Calculated properties

r2SCAN meta-GGA run on Cu in Fm-3m, cleavage through a sheet of Mn on Cu sites in the (111) plane, 9.04 Mn per nm² or 1 per 2 primitive cells of the plane, neutral cell, cut between atomic planes 2.06 Å apart (remark: not checked against measurements) finished: relaxed work of separation W_sep (both surfaces combined) = 3.07 J m⁻²
PBEsol on rescaled r²SCAN geometries run on cubic iridium in Fm-3m, #225, cleavage through a sheet of Ge on Ir sites in the (111) plane, Ge areal density 3.91 nm⁻², i.e. 1 per 4 in-plane primitive cells, uncharged cell, interlayer spacing 2.22 Å at the cut (remark: not checked against measurements) finished: relaxed work of separation W_sep (both surfaces combined) = 4.62 J m⁻²
RPBE on rescaled r²SCAN geometries run on Ru in P63/mmc, cleavage through a sheet of Zr on Ru sites in the (0001) plane, 3.95 Zr per nm² or 1 per 4 primitive cells of the plane, neutral cell, cut between atomic planes 2.13 Å apart (remark: not checked against measurements) finished: relaxed work of separation W_sep (both surfaces combined) = 4.35 J m⁻²
r²SCAN+rVV10 run on orthorhombic elemental phosphorus in Cmce, #64, cleavage on the (010) plane, A17 structure, setting a < c < b, interplanar spacing at the cut 3.22 Å (remark: not checked against measurements) finished: relaxed work of separation W_sep in the 1×1 surface cell (both surfaces combined) = 0.445 J m⁻², rigid W_sep (both faces together, unrelaxed) = 0.446 J m⁻², theoretical cohesive strength for rigid-block separation = 2.20 GPa, separation δ at maximum traction = 0.64 Å